Crystal	Symmetry	System	Theory	Remark	Formation energy [eV]
monoclinic Ca2Ge2Pt	No. 12	neutral calcium monovacancy (V_Ca) (11-fold site), 30-atom simulation cell, with respect to the elemental phases	PET-OMat-S (machine-learned potential)	-	2.73
tetragonal AlAu5Mg	No. 123	neutral gold monovacancy (V_Au) (11-fold site), 28-atom simulation cell, with respect to the elemental phases	hybrid DFT (HSE06)	doubtful: it includes the strain energy of another functional's geometry	0.95
Ba2MgP2	Ibam	neutral Mg interstitial, 30-atom cell, from the pure elements	DFT (r2SCAN)	-	1.88
tetragonal La2MnPt9	No. 123	neutral antisite manganese on the platinum sublattice (Mn_Pt) (site 1 of 4), 24-atom simulation cell, with respect to the elemental phases	DFT (r2SCAN)	doubtful: it includes the strain energy of another functional's geometry	-1.08
orthorhombic As2Ga3N	No. 20	neutral nitrogen monovacancy (V_N), 24-atom simulation cell, with respect to the elemental phases	DFT (LDA)	doubtful: it includes the strain energy of another functional's geometry	2.36
trigonal Pt3Te8Ti	No. 164	neutral antisite titanium on the platinum sublattice (Ti_Pt) (site 1 of 2), 36-atom simulation cell, with respect to the elemental phases	r²SCAN+rVV10	doubtful: it includes the strain energy of another functional's geometry	-0.30
GeSiO4	P-421m	neutral O interstitial, 24-atom cell, from the pure elements	LAK	doubtful: it includes the strain energy of another functional's geometry	4.76
tetragonal Ir6TaZr	No. 123	neutral antisite iridium on the zirconium sublattice (Ir_Zr), 32-atom simulation cell, with respect to the elemental phases	hybrid DFT (HSE06)	doubtful: it includes the strain energy of another functional's geometry	5.01
tetragonal Al2Cu4ScTi	No. 123	neutral copper monovacancy (V_Cu), 32-atom simulation cell, with respect to the elemental phases	DFT-PBEsol	-	0.93
rhombohedral AgMg4SrZn2	No. 166	neutral zinc self-interstitial (Zn_i), 32-atom simulation cell, with respect to the elemental phases	SevenNet-l3i5 (machine-learned potential)	-	-0.47
monoclinic ordered In0.875Ga0.125P0.75As0.25	No. 6	neutral antisite indium on the phosphorus sublattice (In_P) (site 4 of 6), 32-atom simulation cell, with respect to the elemental phases	GAM	doubtful: it includes the strain energy of another functional's geometry	2.77
tetragonal Al5PtRh4	No. 123	neutral rhodium monovacancy (V_Rh) (site 1 of 2), 40-atom simulation cell, with respect to the elemental phases	rev-vdW-DF2	doubtful: it includes the strain energy of another functional's geometry	1.82
Hf3TiSe8	P-3m1	neutral Se vacancy (site 3 of 4), 36-atom cell, from the pure elements	r²SCAN+D3(BJ)	-	2.21
tetragonal NiRh2Ta	No. 123	neutral nickel monovacancy (V_Ni), 32-atom simulation cell, with respect to the elemental phases	DFT-PBEsol	-	2.46
monoclinic In7P2Sb5	No. 8	neutral phosphorus monovacancy (V_P) (site 2 of 2), 42-atom simulation cell, with respect to the elemental phases	MS1	doubtful: it includes the strain energy of another functional's geometry	1.99
hexagonal Ag15Pd	No. 187	neutral palladium self-interstitial (Pd_i), 32-atom supercell, Ag-rich conditions	DFT (r2SCAN)	doubtful	3.35